DFT results

At the SCAN+rVV10 level, the neutral point defect Va(S) (site 2 of 3) in TiSn3S7Se (space group R3m) (24-atom supercell, referenced to the pure elements) (remark: doubtful: it includes the strain energy of another functional's geometry) shows a formation energy of 1.44 eV.